Calculated properties

formula & space group & system & method & N(E) within ~0.4 eV of E_F [states/eV per atom] \\
\hline
Ca3Mg4Ge4 & C2/m & neutral V(Ca) center (13-fold site), periodic cell with 33 atoms & r2SCAN+rVV10 & 0.184 \\
In6GaN2As5 & R3m & neutral Ga interstitial, 42-atom cell & DFT (r2SCAN) & 0.097 \\